Computed values

## chalcopyrite ZnSnAs<sub>2</sub>, S incorporated on the As sublattice, dopant: S, 6.25%
DFT (r2SCAN) results
unit cell dimension a: 5.878 angstrom
lattice parameter c: 11.75 angstrom
average distance from the dopant site to its 4 nearest neighbors: 2.548 angstrom
volume change per atom: 0.296 %

## Mg<sub>4</sub>CdCuO<sub>6</sub> (P2/m, no. 10), N incorporated on the O sublattice (site 1 of 4), dopant: N, 16.7%
DFT-LDA results
unit cell dimension a: 5.235 angstrom
b: 3.011 angstrom
lattice parameter c: 7.475 angstrom
average distance from the dopant site to its 5 nearest neighbors: 2.136 angstrom
volume change per atom: 0.613 %

## rutile GeO<sub>2</sub> (P4<sub>2</sub>/mnm, no. 136), In incorporated on the Ge sublattice, 1 in every 8 substituted
DFT (PBEsol) results
unit cell dimension a: 4.502 angstrom
lattice parameter c: 2.932 angstrom
average distance from the dopant site to its 6 nearest neighbors: 2.077 angstrom
volume change per atom: 5.070 %

## MnCo<sub>2</sub>Ni (Pmm2, no. 25)
DFT (PBE) results
unit cell dimension a: 2.517 angstrom
b: 3.501 angstrom
lattice parameter c: 5.033 angstrom

## Ir<sub>2</sub>GeSi (P2<sub>1</sub>, no. 4)
DFT (PBE) results
unit cell dimension a: 4.850 angstrom
b: 4.840 angstrom
lattice parameter c: 4.857 angstrom
density: 14.13 g/cm^3
average nearest-neighbor distance ⟨d<sub>NN</sub>⟩: 2.514 angstrom
angle between the a and c axes of the conventional cell: 91.14 deg

## CoCuO<sub>4</sub> (Cmmm, no. 65), Zn incorporated on the Cu sublattice, 1 in every 4 substituted
DFT (PBEsol) results
unit cell dimension a: 6.073 angstrom
b: 6.299 angstrom
lattice parameter c: 2.898 angstrom
average distance from the dopant site to its 6 nearest neighbors: 1.970 angstrom
volume change per atom: 2.000 %

## KLiHfN<sub>2</sub> (Pmm2, no. 25)
DFT (PBE) results
unit cell dimension a: 3.761 angstrom
b: 3.761 angstrom
lattice parameter c: 6.194 angstrom

## Ga<sub>3</sub>AlO<sub>6</sub> (R3, no. 146), Ge incorporated on the Al sublattice, 1 in every 4 substituted
DFT (PBE) results
unit cell dimension a: 5.040 angstrom
lattice parameter c: 13.60 angstrom
average distance from the dopant site to its 6 nearest neighbors: 1.984 angstrom
volume change per atom: 2.264 %

## Hf2TiN3 (P2/m), O substituting for N (site 4 of 4), 1 in 12
DFT (PBE) results
unit cell dimension a: 5.459 angstrom
b: 3.162 angstrom
lattice parameter c: 7.728 angstrom
average distance from the dopant site to its 6 nearest neighbors: 2.319 angstrom
volume change per atom: 0.374 %

## CuSnS<sub>2</sub> (P4mm, no. 99)
rev-vdW-DF2 results
unit cell dimension a: 4.660 angstrom
lattice parameter c: 3.714 angstrom
density: 5.073 g/cm^3
average nearest-neighbor distance ⟨d<sub>NN</sub>⟩: 2.448 angstrom
mean interlayer spacing ⟨d⟩: 3.714 angstrom

## HfTiO<sub>4</sub> (C2/m, no. 12)
DFT (PBEsol) results
unit cell dimension a: 10.77 angstrom
b: 3.885 angstrom
lattice parameter c: 7.753 angstrom

## TiO<sub>2</sub> (Imma, no. 74), Er incorporated on the Ti sublattice, +3% biaxial strain in the (100) plane, 1/10 doping
DFT (PBEsol) results
unit cell dimension a: 3.749 angstrom
b: 3.886 angstrom
lattice parameter c: 9.839 angstrom
average distance from the dopant site to its 6 nearest neighbors: 2.125 angstrom
volume change per atom: 2.026 %